Calculated properties

According to DFT-r2SCAN, tetragonal F4Li2Mg in P4122, no. 91 has a net magnetic moment μ of 0.00 μ_B/atom.

According to vdW-DF3-opt2, hexagonal Ba4Cu in P63/mmc, no. 194 has a net magnetic moment μ of 0.00 μ_B/atom.